First-principles data

BaPbIn2Br6 (R3) by r²SCAN+rVV10 shifted to the HSE06 gap → photon energy at which the direct absorption coefficient reaches 10 μm⁻¹ 3.84 eV
Co₁₅Fe₂Sc₂ (R3̄m) by r²SCAN with spin–orbit coupling → magnetocrystalline anisotropy energy per unit volume 1.03 MJ/m³, magnetocrystalline energy 0.087 meV per magnetic atom, magnetocrystalline anisotropy field μ₀H_A 1.7 T, magnetic hardness parameter 0.75, theoretical maximum energy product 459 kJ/m³
ZnLa₂BaO₅ (I4/mcm), La_Ba, growth conditions most conducive to defect formation by r²SCAN with HSE06 band edges (remark: further charges may be stable) → energy of defect formation with the Fermi level at the gap centre 0.44 eV
IrLa₂Br (R3̄m) by r²SCAN+rVV10 → EFG tensor eigenvalue Vzz for La -1.35 ×10²¹ V/m², modulus of the lanthanum nuclear quadrupole coupling e²Qq/h 6.70 MHz, highest NQR transition frequency for La 1.44 MHz, EFG tensor eigenvalue Vzz for Ir -15.6 ×10²¹ V/m², EFG asymmetry parameter η at the Ir site 0.00